DFT results

FrLiCdPo2 (I-4m2) | r2SCAN+rVV10 | density-of-states mass of conduction electrons 0.11 mₑ | Nc at 300 K 8.9e+17 cm⁻³ | gap to the next-higher conduction band 1.70 eV | mh* 1.1 mₑ | mdh* 1.5 mₑ | VB effective density of states at 300 K 4.8e+19 cm⁻³
orthorhombic barium molybdenum oxide (BaMo₆O₁₀) (Pnma, orthorhombic) | r2SCAN+U | density-of-states mass of conduction electrons 2.6 mₑ | Nc at 300 K 1e+20 cm⁻³ | spacing of the two lowest conduction bands in the spin channel of the CBM 0.00 eV | spin splitting between the conduction band edges 0.12 eV | mh* 6.1 mₑ | mdh* 7.7 mₑ
monoclinic radium calcium plutonium oxide (Ra₂CaPuO₆) (C2/m, monoclinic) | DFT (r2SCAN) | density-of-states mass of conduction electrons 27 mₑ | Nc at 300 K 3.5e+21 cm⁻³ | spacing of the two lowest conduction bands in the spin channel of the CBM 0.00 eV | mh* 5.7 mₑ | mdh* 5.6 mₑ | VB effective density of states at 300 K 3.3e+20 cm⁻³
orthorhombic germanium telluride (Pmmn, orthorhombic) | r2SCAN+rVV10 | density-of-states mass of conduction electrons 0.66 mₑ | Nc at 300 K 1.3e+19 cm⁻³ | gap to the next-higher conduction band 0.00 eV | mh* 0.063 mₑ | mdh* 0.14 mₑ | VB effective density of states at 300 K 1.3e+18 cm⁻³ [measured: GeTe (R3m): hole mass = 0.3 m_e (2e+20 carriers per cm³, density-of-states)]
C7H6N4S3 (P21) | r2SCAN+rVV10 | density-of-states mass of conduction electrons 5.3 mₑ | Nc at 300 K 3e+20 cm⁻³ | gap to the next-higher conduction band 0.00 eV | mh* 5.4 mₑ | mdh* 6.8 mₑ | VB effective density of states at 300 K 4.5e+20 cm⁻³
BaPb4S5 (Immm) | r2SCAN+rVV10 | density-of-states mass of conduction electrons 0.86 mₑ | Nc at 300 K 2e+19 cm⁻³ | gap to the next-higher conduction band 0.13 eV | mh* 0.32 mₑ | mdh* 0.67 mₑ | VB effective density of states at 300 K 1.4e+19 cm⁻³
monoclinic NaInCl₂F₂ (P2/c, monoclinic) | DFT (r2SCAN) | density-of-states mass of conduction electrons 0.56 mₑ | Nc at 300 K 1e+19 cm⁻³ | gap to the next-higher conduction band 0.79 eV | mh* 2.5 mₑ | mdh* 6.5 mₑ | VB effective density of states at 300 K 4.2e+20 cm⁻³
KNa2InCl4 (P2/m) | r2SCAN+rVV10 | density-of-states mass of conduction electrons 1.0 mₑ | Nc at 300 K 2.5e+19 cm⁻³ | gap to the next-higher conduction band 1.03 eV | mh* 1.9 mₑ | mdh* 4.8 mₑ | VB effective density of states at 300 K 2.6e+20 cm⁻³